First-principles data

rev-vdW-DF2 predicts that the reaction Zr(N(CH3)2)* + H* → Zr* + HN(CH3)2* on Si-terminated ZrSi2(021) (axes c < a < b) has a Zr-N separation at the saddle point for the dissociating bond of 4.34 angstrom, a d_TS(N-H), forming bond of 1.57 angstrom, a ν_imag of the transition state (magnitude, slab frozen) of 1014 cm^-1, a net charge on the adsorbate at the saddle point (Bader partitioning) of 0.25 e and a ZPE difference between transition state and initial state of -0.06 eV.